PET-OMat-S (machine-learned potential) gives AuW [Pm-3m] an alloy formation energy referenced to the Im-3m phases of tungsten and gold of 797.7 meV/atom.